Calculated properties

At the HSE12s+SOC level, NiLi in Pm3̄m shows a DOS within ~0.2 eV of E_F of 0.476 states/eV per atom and an average electron speed at the Fermi level of 6.307 10⁵ m/s. According to r²SCAN, BaSrSc₄In₂Ga₂ in Amm2 has a DOS within ~0.2 eV of E_F of 1.015 states/eV per atom. At the AM05 level, Y6InBiO2 in Fm-3m (+1% uniaxial strain along [110], other dimensions held) shows a DOS within ~0.2 eV of E_F of 0.926 states/eV per atom. According to LDA, Sc₂SbSe in P4/mmm has a DOS within ~0.2 eV of E_F of 0.441 states/eV per atom, an average electron speed at the Fermi level of 5.629 10⁵ m/s, a Hill-averaged shear modulus G_H of 49.08 GPa, a VRH Young's modulus of 123.5 GPa, an elastic constant C11 of 144.8 GPa and an elastic constant C12 of 86.33 GPa. According to PBEsol, PbSi₃CGe₃ in Pmm2 (biaxially strained by +1.2% in the (100) plane) has a DOS within ~0.2 eV of E_F of 0.031 states/eV per atom, a strain energy per atom of 3.225 meV atom⁻¹ and an average in-plane normal stress (+ tensile, − compressive) of 2.098 GPa. At the HSE06 level, Ti₂TaMo₃ in Cmmm (+2% axial strain in the [100] direction) shows a DOS within ~0.2 eV of E_F of 1.055 states/eV per atom. According to HSE06, ScTiW in Imma has a DOS within ~0.2 eV of E_F of 1.258 states/eV per atom. According to SCAN+rVV10, MgAg₂Al₂ in C2/m (pressurized to 4.5 GPa) has a DOS within ~0.2 eV of E_F of 0.241 states/eV per atom. According to PBEsol, MgScHf in P4/nmm has a DOS within ~0.2 eV of E_F of 0.886 states/eV per atom, a Hill-averaged shear modulus G_H of 38.72 GPa, a VRH Young's modulus of 96.27 GPa, an elastic constant C11 of 129.9 GPa, an elastic constant C12 of 16.92 GPa and an elastic constant C13 of 44.87 GPa. According to HSE06, CaSrGaSi in Amm2 has a DOS within ~0.2 eV of E_F of 0.251 states/eV per atom. At the revTPSS level, V2ZnN in P63/mmc (on the lattice of Ti2ZnN) shows a DOS within ~0.2 eV of E_F of 0.673 states/eV per atom. According to SOGGA, Ni₂ZrGe₂ in I4/mmm has a DOS within ~0.2 eV of E_F of 0.638 states/eV per atom, an unscreened plasma energy averaged over polarisation directions of 4.854 eV, a basal-plane Drude plasma energy ħω_p of 4.281 eV, a Drude plasma energy ħω_p along the c axis of 5.834 eV, a direction-averaged ρλ of 10.55 10⁻¹⁶ Ω m² and a resistivity–mean free path product in the basal plane of 12.60 10⁻¹⁶ Ω m².